According to r2SCAN+rVV10, AuGeSb2Se5 (P2/m) has a density of 6.46 g/cm3, an E_hull (compound itself excluded from the hull) of 82 meV atom⁻¹ and a cohesive energy Ec of 3.18 eV/atom.

At the DFT (r2SCAN) level, Li5Cd (P-62m) shows a density of 2.14 g/cm3, an E_hull (compound itself excluded from the hull) of 0 meV atom⁻¹, a cohesive energy Ec of 1.61 eV/atom and a DOS at EF of 0.39 per eV per atom.